First-principles data

According to r²SCAN, Pt₃Mg₂In [P4/mmm, No. 123] has a D(E) averaged from about 0.4 eV below to about 0.4 eV above EF of 0.264 states/eV per atom.